First-principles data

Cu substituting for Al at the coincidence interface of Al-terminated θ-CuAl2(001) with TiN(001), interface supercell with 1:4 surface cells, twist 0°, TiN strain components 0.3% and 0.3%, 1 antisite atom per 0.72 nm²; DFT (PBEsol) (remark: the same calculation in r2SCAN missed its lab check; an idealized interface, with no sites tried inside the TiN); Rice–Wang change in the work of separation per antisite atom on the TiN fracture surface (negative if embrittling) 2.87 eV
Si substituting for Mo at the coincidence interface of tetragonal MoSi2(110) with TiN(001), interface supercell with 6:12 surface cells, twist 1.7°, TiN strain components 2.7% and -3.8%, 1 antisite atom per 1.06 nm²; RPBE (remark: the same calculation in r2SCAN missed its lab check; an idealized interface, with no sites tried inside the TiN); Rice–Wang change in the work of separation per antisite atom on the MoSi2 fracture surface (negative if embrittling) -0.98 eV
Si substituting for Ti at the metastable form of the coincidence interface of C54 TiSi2(001) with N-terminated TiN(111), 1 antisite/1.38 nm², supercell matching 7:19 surface cells, rotation θ = 4.2°, ε(TiN) = -3.1%, -3.6%, with a < b < c; r2SCAN meta-GGA (remark: this method missed its lab check; an idealized interface, with no sites tried inside the TiN; the clean interface may be only metastable; the fracture surfaces are metastable; the host has moments that may be an artifact; the conductor would break within itself first); Rice–Wang change in the work of separation per antisite atom on the TiSi2 fracture surface (negative if embrittling) -1.92 eV; work-of-separation change per unit area with the antisite atom on the TiSi2 fracture surface -0.22 J/m²
substitutional Al on Sc sites at the Al3Sc(111)/TiN(111) interface (N-terminated TiN), interface supercell with 1:4 surface cells, twist 0°, TiN strain components -3.4% and -3.4%, 1 antisite atom per 0.87 nm²; r2SCAN meta-GGA (remark: this method missed its lab check; an idealized interface, with no sites tried inside the TiN; may not be fully relaxed; the conductor would break within itself first); Rice–Wang change in the work of separation per antisite atom on the TiN fracture surface (negative if embrittling) -1.38 eV; work-of-separation change per unit area with the antisite atom on the TiN fracture surface -0.25 J/m²